Computed values

PET-OMat-S (machine-learned potential) run on GaInSc2Cd2O8 (C2/m), -2% biaxial strain parallel to (010) finished: ΔE vs. the undeformed cell = 7.971 meV atom⁻¹, mean biaxial stress (tension positive) = -4.742 GPa
PET-OMAD-S (machine-learned potential) run on KRbH4N2 (Pm), +1.5% strain along [100], no Poisson relaxation finished: ΔE vs. the undeformed cell = 0.290 meV atom⁻¹, tension-positive uniaxial stress = 0.436 GPa
PBEsol run on TiSO5 (Pnma), -0.8% biaxial strain parallel to (001) finished: ΔE vs. the undeformed cell = 1.220 meV atom⁻¹, mean biaxial stress (tension positive) = -1.490 GPa
PBEsol run on cubic Si3N4, +0.75% biaxial strain parallel to (001) finished: ΔE vs. the undeformed cell = 1.714 meV atom⁻¹, mean biaxial stress (tension positive) = 4.276 GPa
PET-OMAD-S+D3(BJ) (machine-learned potential) run on GeSi2N4 (Pm), [001] axis strained uniaxially by -2% finished: ΔE vs. the undeformed cell = 3.459 meV atom⁻¹, tension-positive uniaxial stress = -4.883 GPa
LDA run on TiO2 (titanium oxide) (P3_121), [0001] axis strained uniaxially by -0.75% (remark: doubtful: it includes the strain energy of another functional's geometry) finished: ΔE vs. the undeformed cell = -0.563 meV atom⁻¹
r2SCAN+rVV10 run on Pb2SiGeN4 (P3m1), +2% biaxial strain parallel to (0001) finished: ΔE vs. the undeformed cell = 12.24 meV atom⁻¹, mean biaxial stress (tension positive) = 5.915 GPa
GFN1-xTB (tight binding) run on delta′-Ti2N, (100)-plane biaxial strain: -1.5%, cell clamped out of plane finished: ΔE vs. the undeformed cell = 6.048 meV atom⁻¹, mean biaxial stress (tension positive) = -6.541 GPa
PET-OMAD-S (machine-learned potential) run on α-Ga2O3 (R-3c), +2.4% strain along [11-20], no Poisson relaxation finished: ΔE vs. the undeformed cell = 6.286 meV atom⁻¹, tension-positive uniaxial stress = 8.405 GPa
PET-OMat-S (machine-learned potential) run on NdAlSi (neodymium aluminum silicide) (I4_1md), (001)-plane biaxial strain: +3%, cell clamped out of plane finished: ΔE vs. the undeformed cell = 20.22 meV atom⁻¹, mean biaxial stress (tension positive) = 4.588 GPa
GFN1-xTB (tight binding) run on ordered Sn0.5Ge0.5 (F-43m), +1.5% shear, axes [110] and [001] finished: ΔE vs. the undeformed cell = 0.462 meV atom⁻¹, shear stress τ = 0.373 GPa
RPBE run on W2MoSi6 (C222), +2% biaxial strain in the (001) plane, other dimensions held finished: ΔE vs. the undeformed cell = 15.51 meV atom⁻¹, mean biaxial stress (tension positive) = 8.649 GPa
PET-OMAD-S (machine-learned potential) run on MoS2 (molybdenum sulfide), two-dimensional crystal, uniaxial Δa/a_0 = -1%, with a the shortest lattice vector finished: ΔE vs. the undeformed cell = 1.059 meV atom⁻¹, uniaxial stress as force per unit width (positive for tension) = -1.177 N/m
LDA run on Mg3SeTe2 (P3m1), (0001)-plane biaxial strain: +1%, cell clamped out of plane finished: ΔE vs. the undeformed cell = 1.822 meV atom⁻¹, mean biaxial stress (tension positive) = 0.924 GPa
PET-OMAD-S (machine-learned potential) run on WMo5N6 (tungsten molybdenum nitride) (C2/m), [010] axis strained uniaxially by +1% finished: ΔE vs. the undeformed cell = 1.056 meV atom⁻¹, tension-positive uniaxial stress = 3.489 GPa
GFN1-xTB (tight binding) run on SnSi3 (Fmm2), +3% uniaxial strain along [001] finished: ΔE vs. the undeformed cell = 4.823 meV atom⁻¹, tension-positive uniaxial stress = 2.045 GPa
PET-OMAD-S+D3(BJ) (machine-learned potential) run on LiNbO3-type TaLiO3, +1.2% biaxial strain parallel to (11-20) finished: ΔE vs. the undeformed cell = 2.728 meV atom⁻¹, mean biaxial stress (tension positive) = 3.479 GPa
PBEsol run on ordered PbTe0.5S0.5 (R-3m), [11-20] axis strained uniaxially by +1% finished: ΔE vs. the undeformed cell = 0.456 meV atom⁻¹, tension-positive uniaxial stress = 0.539 GPa
PBE+D3(BJ) run on Bi2SbTe3 (P3m1), [1-100] axis strained uniaxially by +2.4% finished: ΔE vs. the undeformed cell = 2.841 meV atom⁻¹, tension-positive uniaxial stress = 1.178 GPa
GFN1-xTB (tight binding) run on SnSi6Ge7 (R3), +1.6% biaxial strain parallel to (0001) finished: ΔE vs. the undeformed cell = 5.511 meV atom⁻¹, mean biaxial stress (tension positive) = 2.276 GPa
PET-MAD-S 1.6+D3(BJ) (machine-learned potential) run on ordered GaAs0.875P0.125 (P3m1), -0.8% biaxial strain parallel to (0001) finished: ΔE vs. the undeformed cell = 1.401 meV atom⁻¹, mean biaxial stress (tension positive) = -1.322 GPa
PET-OMAD-S+D3(BJ) (machine-learned potential) run on ordered W0.5Mo0.5S2 (P-6m2), (0001)-plane biaxial strain: +4.5%, cell clamped out of plane finished: ΔE vs. the undeformed cell = 60.53 meV atom⁻¹, mean biaxial stress (tension positive) = 12.00 GPa
GFN1-xTB (tight binding) run on AlInGa4N6 (aluminum indium gallium nitride) (Cm), +0.75% shear, axes [100] and [010] finished: ΔE vs. the undeformed cell = 0.115 meV atom⁻¹, shear stress τ = 0.365 GPa
SevenNet-l3i5 (machine-learned potential) run on pre-perovskite TiPbO3 (I4/m), +1.2% biaxial strain parallel to (001) finished: ΔE vs. the undeformed cell = 0.925 meV atom⁻¹, mean biaxial stress (tension positive) = 0.771 GPa
SevenNet-l3i5+D3(BJ) (machine-learned potential) run on cubic CsCdCl3 (Pm-3m), +1.5% biaxial strain in the (001) plane finished: ΔE vs. the undeformed cell = 2.387 meV atom⁻¹, mean biaxial stress (tension positive) = 0.846 GPa
MACE-MPA-0 (machine-learned potential) run on intermetallic TiMoAl6 (P4/mmm), [001] axis strained uniaxially by +2% finished: ΔE vs. the undeformed cell = 4.799 meV atom⁻¹, tension-positive uniaxial stress = 5.066 GPa
PBE run on A-type Y2O3, +1% biaxial strain parallel to (11-20) finished: ΔE vs. the undeformed cell = 1.521 meV atom⁻¹, mean biaxial stress (tension positive) = 1.891 GPa
PET-MAD-S 1.6 (machine-learned potential) run on tetragonal MoSi2, [001] axis strained uniaxially by +2.4% finished: ΔE vs. the undeformed cell = 10.21 meV atom⁻¹, tension-positive uniaxial stress = 9.713 GPa
PET-MAD-S 1.6 (machine-learned potential) run on ordered In0.5Ga0.5As (Cm), -3% biaxial strain parallel to (001) finished: ΔE vs. the undeformed cell = 17.81 meV atom⁻¹, mean biaxial stress (tension positive) = -3.824 GPa
PET-OMat-S (machine-learned potential) run on ordered Hf0.75Ti0.25N (Pmm2), [001] axis strained uniaxially by -2.25% finished: ΔE vs. the undeformed cell = 7.595 meV atom⁻¹, tension-positive uniaxial stress = -9.464 GPa
MACE-MPA-0 (machine-learned potential) run on ordered InP0.5As0.5 (Cm), [100] axis strained uniaxially by -2% finished: ΔE vs. the undeformed cell = 2.323 meV atom⁻¹, tension-positive uniaxial stress = -1.322 GPa
PET-OMAD-S (machine-learned potential) run on SnPtS4 (tin platinum sulfide) (Imma), +3% shear, axes [100] and [010] finished: ΔE vs. the undeformed cell = 1.255 meV atom⁻¹, shear stress τ = 0.595 GPa